{"formula": "Ba2 S6 Ti1 Zr1", "sg": "P-3m1, trigonal", "case": "-1.2% biaxial strain in the (11-20) plane", "xc": "DFT (PBEsol)", "average volume per atom [Å³/atom]": 23.0}
{"formula": "CsPbBr2I", "sg": "P4/mmm", "case": "-0.8% uniaxial strain along [110]", "xc": "DFT (PBEsol)", "average volume per atom [Å³/atom]": 43.4}
{"formula": "Bi1 Ca1 Fe1 O6 Sr1", "sg": "F-43m, cubic", "xc": "DFT (PBEsol)", "remark": "not the ground state", "magnetic moment [μB per atom]": 0.29}
{"formula": "Ge1 Hf1 O8 Sn2", "sg": "Cmm2, orthorhombic", "xc": "DFT-LDA", "E_form [eV per atom]": -2.44}